Computed values

compound	space group	functional	result
Ca2AlGeP	P21/m, monoclinic	r²SCAN	elastic constant (C44) 32.2 GPa; elastic constant (C55) 35.3 GPa; elastic constant (C66) 33.0 GPa; elastic constant (C15) 5.8 GPa; elastic constant (C25) -0.3 GPa; elastic constant (C35) -8.5 GPa
SrYCu2	Amm2, orthorhombic	r²SCAN	field gradient Vzz (Sr) 4.12 ×10²¹ V/m²; field gradient's asymmetry (Sr) 0.63; quadrupole coupling size (Sr) 30.4 MHz; highest NQR line (Sr) 4.90 MHz; field gradient Vzz (Y) 4.26 ×10²¹ V/m²; field gradient's asymmetry (Y) 0.69
Co5CuGe3	P63/mcm, hexagonal	r²SCAN	magnetic moment 0.12 μB per atom
Sc8P3NSe3	R-3m	r²SCAN	field gradient Vzz (Se) 3.19 ×10²¹ V/m²; field gradient's asymmetry (Se) 0.20